{"formula": "InGaZnO4 (amorphous)", "case": "Zn atom (bonded to 3 O; to 4 O without the defect; 2.32 Å from the defect) at an O vacancy (charge 0; the missing O was bonded to 1 In, 1 Ga and 2 Zn; nearest metals Zn at 1.5 Å, Ga at 2.0 Å, Zn at 2.3 Å, In at 2.9 Å and Ga at 3.3 Å)", "xc": "HSE06 on r2SCAN geometries", "remark": "such values missed their lab check; a learned potential made the glass", "zinc-67 quadrupolar coupling C_Q [MHz]": 50.7}